First-principles data

Formula	Symmetry	System	Functional	Mean distance to the nearest neighbour [Å]	Distance between the film's outermost nuclei [Å]	Shortest distance between two atoms [Å]
yttrium titanium nitride (Y5TiN6)	C2/m, no. 12	(010) face, 15.1 Å thin film	r2SCAN	2.247	13.46	1.914